BaMg2P2O8 (P-3)
functional: hybrid DFT (HSE06)
calculated smallest direct gap: 6.684 eV

Ag2HgSiSTe3 (Cm)
functional: DFT (LDA)
lowest optical phonon at the zone centre (negative if imaginary): 25.04 cm⁻¹

Cs4IrO4 (C2/m)
functional: PBEsol+SOC
largest spin moment on one atom: 1.343 μB
largest orbital moment on one atom, in size: 0.130 μB

Zr2AgCd (P4/mmm)
functional: r2SCAN+SOC
volume: 20.5 Å³ per atom